Simulation summary

At the HSE06 on r2SCAN+rVV10 geometries level, perovskite CaTiO3 with 4 Sr for Ca and 4 Hf for Ti in 8 formula units (one quasi-random cell, stress-free) (remark: not checked against measurements; the perovskite cell's tilts and polarity may come from its cation order) shows an energy relative to 0.5 perovskite CaTiO3 + 0.5 perovskite SrHfO3 of 115.4 meV per formula unit.